Simulation summary

[r²SCAN+D3] β-MnS [F-43m] (remark: with HSE06's ε∞): highest Γ phonon frequency (with NAC) = 356 cm-1, LO(Γ) frequency = 356 cm-1
[revPBE+D3] B1 NbC (remark: the same as without the splitting, since it is a metal in revPBE+D3): highest Γ phonon frequency (with NAC) = 556 cm-1
[OFR2] diamond-cubic Ge (remark: the same as without the splitting, since it has no polar mode): highest Γ phonon frequency (with NAC) = 295 cm-1; vs experiment: zone-centre LO phonon 300 cm⁻¹ (diamond, degenerate with TO)
[revPBE] c-BP: highest Γ phonon frequency (with NAC) = 797 cm-1, LO(Γ) frequency = 797 cm-1; vs experiment: zone-centre LO phonon 829 cm⁻¹ (zincblende)